Calculated properties

Formula  Symmetry  System  Method  Remark  Surface formation energy [J m⁻²]
Mn4GeS8  F-43m, #216  (001)-oriented surface, slab thickness = 9.3 Å  LDA  doubtful: it includes the strain energy of another functional's geometry  0.47
Cu2HgIn2S5  Cm, #8  (010)-oriented surface, slab thickness = 7.9 Å  r2SCAN  -  0.46
LuVO3 perovskite  -  (100)-oriented surface, slab thickness = 5.5 Å  PBEsol  -  1.54
Zr2Ni2Au  P4/mbm, #127  (101)-oriented surface, slab thickness = 10.4 Å  PET-OMat-S (machine-learned potential)  -  1.78
CoPd  P-6m2  (11-20) surface, 4.0 Å film  PET-OMat-S (machine-learned potential)  -  1.81
ullmannite-type IrBiSe  -  (001)-oriented surface, slab thickness = 9.4 Å  HSE12s+SOC  doubtful: it includes the strain energy of another functional's geometry  0.99
In3Ga2PSb4  R3m  (11-20) surface, 4.4 Å film  HSE06  doubtful: it includes the strain energy of another functional's geometry  0.30
AuAg3  Cmcm, #63  (001)-oriented surface, slab thickness = 7.1 Å  PET-OMat-S (machine-learned potential)  -  0.71
PuRh3  Pm-3m, #221  (111)-oriented surface, slab thickness = 4.5 Å  r2SCAN  -  1.87
Ti8In  I4/mmm, #139  (001)-oriented surface, slab thickness = 5.9 Å  HSE06  doubtful: it includes the strain energy of another functional's geometry  1.83
PtPd8Zn2  C2/m  (100) surface, 13.4 Å film  LDA  doubtful: it includes the strain energy of another functional's geometry  2.42
Y3NiGa3Si2  P-62m, #189  (10-10)-oriented surface, slab thickness = 11.8 Å  PET-OMat-S (machine-learned potential)  -  1.03